Computed values

[r²SCAN+rVV10] EtOH adsorbed on fluorinated bixbyite Y2O3(111), with 3.1 bridging F per nm², undissociated, 0.52 molecules/nm²: net Bader charge on the adsorbate = -0.01 e, vacuum level shift on adsorption = -0.19 eV
[r2SCAN] molybdenum in place of an tungsten atom in amorphous W2N, site average (remark: not checked against measurements; a learned potential made the glass): substitution energy (against bulk Mo and bulk W) = -0.17 eV
[r²SCAN-D4/SMD//B3LYP-D4] the aqueous cleavage of the Al-O bond of Al(OH)F(H2O)-OAl(OH)2(H2O) (a cluster model of Al2O3) by H2O2 (keeping its O-O bond), 3 further explicit waters, etchant at 1 mol/L, a path on which the metal first binds the new group (remark: this method missed its lab check; the metal has fewer neighbors than in many solids, so may react far more easily than its film; the metal may hold too few waters; ωB97M-V's barriers on metals are below measured ones; forms with a further bridge, which can be much lower, were left out): Gibbs energy barrier at 25 °C (largest rise from the reactants or any minimum reached first) = 40.3 kJ/mol, log10 of the Eyring rate per bond in s⁻¹ (25 °C, 1 mol/L of etchant) = 5.7
[transition-state theory on r²SCAN+rVV10] a-Si3N4 slab terminated by NH2 (4.3 nm⁻²) and NH (4.3 nm⁻²), reaction [C4H11N]* + MoCl5 → [C4H11N]·MoCl5 at a full inhibitor layer of butylamine (bound by BuNH2 → C4H11N*; 1.7 per nm²), supercell area 1.16 nm², p_gas = 10 Pa (remark: not checked against measurements; an unconfirmed saddle; its edge-sharing tetrahedra may be unusually reactive; one patch of a glass that a learned potential made; the slab has a lower form; with estimated vibrations): log10 of the prefactor of the reaction from the adsorbed state in s⁻¹ (400 °C) = 13.2, log10 of the rate constant of the reaction from the adsorbed state in s⁻¹ (400 °C) = 1.6
[ωB97M(2)//PBE0-D3(BJ)] gas-phase reaction Ag(hfac)(C2H4) → Ag(hfac) + C2H4, hfac: hexafluoroacetylacetonato (remark: not checked against measurements): bond dissociation enthalpy at 298 K = 116.7 kJ/mol
[r²SCAN on r²SCAN+rVV10 geometries] pristine Co(0001), surface Co atom (bonded to 9 Co, and to C of the adsorbate; level with the adsorbate-free surface's top heavy atom; one of 5 alike) beside reacted Pt(MeCp)Me3 (split into C7H10Pt (on Co) and 2 × CH3 (on Co)), surface concentration Γ = 1.19 nm⁻² (remark: other products may be lower): Bader charge of Co (ground state) = 0.14 e, Bader charge of Co (with the core hole, counting its charge) = 0.01 e, local spin moment of Co (ground state) = 1.83 μB, local spin moment of Co (with the core hole) = 0.51 μB, range of the initial-state Co 2p3/2 shifts over the like atoms (highest less lowest) = 0.08 eV
[optB88-vdW//rev-vdW-DF2] the reaction CH3CH2OH* → CH2CH2OH* + H* on Mo(110) (remark: the same calculation in rev-vdW-DF2 missed its lab check): activation barrier from the adsorbed reactant = 0.71 eV, energy of the transition state relative to the gas-phase reactant = -0.25 eV
[harmonic transition-state theory on optB88-vdW//rev-vdW-DF2] decomposition of the HBr adsorbate to Br and H adatoms on aluminum-terminated Al3Ta(110) (remark: the same calculation in rev-vdW-DF2 missed its lab check on barriers): log10 of the forward rate constant in s⁻¹ (200 °C) = 12.1, log10 of the forward rate constant in s⁻¹ (300 °C) = 12.2, log10 of the forward rate constant in s⁻¹ (400 °C) = 12.2, log10 of the reaction probability per collision from the gas (300 °C) = -0.1
[r²SCAN+rVV10] amorphous SiO2 with one OH group to six Si (modelled as Si36O75H6), reaction Si-OH + HCl → Si-Cl + H2O of one molecule with one Si-OH bond, at one 1.62 Å bond picked as typical, with the attacked Si bonded to 4 O, and the leaving O to 1 H and 1 Si at an angle of 122° to the bond (remark: the glass is a bond-switching model; leaves out any barrier to the bond's final parting): zero-point correction to the transition-state energy (relative to the free gas and the empty glass) = 0.14 eV
[RPBE//rev-vdW-DF2] an adlayer of C2H4 on Ir(111), 1.03 nm² cell: mean adsorption energy per adsorbate (negative if bound) (6.8 per nm²) = 0.04 eV
[HISS] interstitial H near the interface of Si4O5N2 on Si(001), 0.9 Å into the Si from interface 2, bonded to 1 N at charge +1, bonded to 1 Si at charge -1, Fermi level at the VBM of Si, against H2 molecules (remark: one site in one model; its depth differs with its charge; not checked against measurements): formation energy (charge -1) = 2.42 eV
[r²SCAN ΔSCF on r²SCAN+rVV10 geometries] silanol-terminated SiO2 (α-cristobalite, (101) face) with 4.9 single ≡Si–OH sites per nm², O atom (in C3H7O2Si; bonded to C and Si) of the adsorbed product of the step O-SiMe2(NMe2)* + HCOOH → O-SiMe2(O2CH)* + HNMe2 (earlier: SiMe2(NMe2)2 binds at O-H and loses NMe2 as HNMe2), surface concentration Γ = 0.61 nm⁻² (remark: its lab check passed, but had no case like this; the product may have lower forms): core-level O 1s binding energy (from the vacuum level of the adsorbate-free surface, calibrated to one measured line) = 539.57 eV, core-level O 1s binding-energy shift (relative to the substrate's own line) = 1.59 eV, initial-state part of the O 1s shift (relative to the substrate's own line) = 1.44 eV, final-state (screening) part of the O 1s shift (relative to the substrate's own line) = 0.15 eV
[ωB97M-V//ωB97X-D3(BJ)] dissociative ionization of gaseous GaH3(AsH3) by electron impact to give GaH3 + AsH3⁺ + 2 e⁻ (remark: not checked against measurements): thermochemical threshold energy at 0 K = 10.04 eV
[ωB97M-V//ωB97X-D3(BJ)] gas-phase dissociation MoOCl(OiPr)⁺ → MoO(OiPr) + Cl⁺ (remark: not checked against measurements): dissociation energy at 0 K = 9.27 eV
[RPBE//r²SCAN+rVV10] Ru(0001), with a quarter layer of O in hcp hollows (2×2), reaction Ru(dmbd)(CO)3 → C9H9O3Ru* + H* (dissociative adsorption; dmbd = 2,3-dimethylbutadiene), 1.01 nm² cell (remark: r2SCAN+rVV10 missed its lab check on barriers; a higher saddle may lie on the way): activation barrier (from the adsorbed state) = 2.03 eV, transition-state energy (relative to the separated reactants) = 1.76 eV, reverse barrier = 0.22 eV
[r²SCAN+rVV10] a free-standing (001) film of 6 cation layers cut from polar orthorhombic (Pca21) ZrO2, polar axis c, 1×2 cell, with 2 × (OH⁻ added on the positive face and H⁺ added on the negative face) per 53 Å² cell (remark: not checked against measurements): mean bond length of OH bound to 2 cations (at the polarization's negative face) = 2.26 Å, mean Bader charge of OH bound to 2 cations (at the polarization's negative face) = -0.73 e